First-principles data

Pt(MeCp)Me3 adsorbed on Ir(111), with a quarter layer of O in fcc hollows (2×2), coverage 0.98 per nm², intact / r2SCAN+rVV10 / shortest bond from adsorbate C to surface Ir 2.26 Å / largest change in Pt-C bond length on adsorption 0.098 Å / largest change in C-C bond length on adsorption 0.060 Å / largest change in C-H bond length on adsorption 0.018 Å